We ran r²SCAN on LiOsMoO6 (space group P-421m) and found that its density is 6.64 g/cm³, its E_compound − E_competing phases is 3 meV atom⁻¹ and its atomization energy per atom is 5.38 eV/atom. We ran r²SCAN on BaTlPb (space group P3m1) and found that its density is 8.14 g/cm³, its E_compound − E_competing phases is 21 meV atom⁻¹, its atomization energy per atom is 2.87 eV/atom and its DOS at EF is 0.43 per eV per atom. We ran r2SCAN+U on columbite TiO2 and found that its density is 4.31 g/cm³ and its E_compound − E_competing phases is 6 meV atom⁻¹. As measured, it has a density of 4.33 g/cm³ (columbite TiO2-II). We ran r²SCAN on Ca3Pt4In4 (space group I-43m) and found that its density is 8.46 g/cm³, its E_compound − E_competing phases is 170 meV atom⁻¹, its atomization energy per atom is 4.23 eV/atom and its DOS at EF is 0.31 per eV per atom. We ran r2SCAN+D4 on Hg2BrCl (space group I4mm) and found that its density is 7.35 g/cm³ and its E_compound − E_competing phases is 3 meV atom⁻¹. When Li3V4N8 (space group P-4) is calculated with r²SCAN, the density is 3.03 g/cm³, the E_compound − E_competing phases is 215 meV atom⁻¹, the atomization energy per atom is 4.90 eV/atom and the DOS at EF is 0.18 per eV per atom. When Li7Ag5S6 (space group C2) is calculated with r2SCAN+rVV10, the density is 4.16 g/cm³ and the atomization energy per atom is 3.44 eV/atom. We ran r²SCAN on Ba5Ga5Bi (space group P-6m2) and found that its density is 5.97 g/cm³, its E_compound − E_competing phases is 16 meV atom⁻¹, its atomization energy per atom is 3.10 eV/atom and its DOS at EF is 0.23 per eV per atom. When RbNb2O4 (space group Cmc21) is calculated with PBEsol, the density is 5.28 g/cm³ and the DOS at EF is 0.52 per eV per atom. When ScMgB (space group P63/mmc) is calculated with r²SCAN, the density is 2.65 g/cm³, the E_compound − E_competing phases is 19 meV atom⁻¹, the atomization energy per atom is 4.42 eV/atom and the DOS at EF is 0.68 per eV per atom. We ran r²SCAN on HoThSe2 (space group R-3m) and found that its density is 9.32 g/cm³ and its DOS at EF is 0.571 per eV per atom. We ran rev-vdW-DF2 on Lu2SbSe3I3 (space group Cm) and found that its density is 5.95 g/cm³. When MgCl2 (space group Fm-3m) is calculated with vdW-DF-cx, the density is 2.51 g/cm³ and the E_compound − E_competing phases is 300 meV atom⁻¹. In experiments on MgCl2 (R-3m), the density is 2.3 g/cm³ (298 K). We ran r²SCAN on LuOs3B2 (space group P6/mmm) and found that its density is 16.20 g/cm³, its E_compound − E_competing phases is 90 meV atom⁻¹, its atomization energy per atom is 7.21 eV/atom and its DOS at EF is 0.45 per eV per atom. We ran r²SCAN on Mg3Au (space group Pnma) and found that its density is 5.42 g/cm³, its E_compound − E_competing phases is 25 meV atom⁻¹, its atomization energy per atom is 2.55 eV/atom and its DOS at EF is 0.35 per eV per atom. When RaLu2O4 (space group Fd-3m) is calculated with r2SCAN+rVV10, the density is 8.90 g/cm³ and the atomization energy per atom is 6.67 eV/atom. When chalcopyrite CuInTe2 is calculated with PBE, the density is 5.75 g/cm³, the E_compound − E_competing phases is -40 meV atom⁻¹, the atomization energy per atom is 2.94 eV/atom and the DOS at EF is 0.003 per eV per atom. Measurements on it find a density of 6.1 g/cm³ (chalcopyrite) and a cohesive energy of 2.78 eV per atom (heat of atomization). We ran r²SCAN on UHf2ZrN4 (space group P-6m2) and found that its density is 12.28 g/cm³, its atomization energy per atom is 7.23 eV/atom and its DOS at EF is 0.337 per eV per atom. When K2Li2PbO4 (space group P-1) is calculated with r²SCAN, the density is 4.30 g/cm³, the E_compound − E_competing phases is 35 meV atom⁻¹ and the atomization energy per atom is 3.67 eV/atom. When Ta5AlGe2 (space group I4/mcm) is calculated with PBE, the density is 13.26 g/cm³, the E_compound − E_competing phases is -13 meV atom⁻¹, the atomization energy per atom is 6.78 eV/atom and the DOS at EF is 0.70 per eV per atom. We ran r²SCAN on NaOs2O6 (space group Fm-3m) and found that its density is 7.68 g/cm³, its atomization energy per atom is 5.06 eV/atom and its DOS at EF is 0.30 per eV per atom. We ran r²SCAN on CuTa2S4 (space group R3m) and found that its density is 7.31 g/cm³, its E_compound − E_competing phases is 24 meV atom⁻¹, its atomization energy per atom is 5.57 eV/atom and its DOS at EF is 0.31 per eV per atom. When AgBiOI2 (space group P21/m) is calculated with r2SCAN+rVV10, the density is 7.03 g/cm³, the E_compound − E_competing phases is 15 meV atom⁻¹ and the atomization energy per atom is 3.05 eV/atom. We ran r²SCAN on NbCuGa (space group Amm2) and found that its density is 8.72 g/cm³, its atomization energy per atom is 4.66 eV/atom and its DOS at EF is 0.36 per eV per atom.